Computed values

crystal & system & method & remark & ⁹¹Zr Fermi contact term A$_{iso}$ [MHz] \\
\hline
monoclinic ZrO$_2$ & complex of C substituting for O and F substituting for O, charge 0, spin 1/2, on the O site with 4 Zr at a mean 2.21 Å and the O site with 3 Zr at a mean 2.09 Å, about C1 symmetry, nucleus: Zr with 6 O at 2.08 to 2.26 Å and 1 C at 2.27 Å, 2.27 Å from the atom with the most spin & hybrid DFT (HSE06) & this charge is never the stable one; the isotropic part is numerically unsure by about 3 MHz; the isotropic part lacks core polarization & -41.4 \\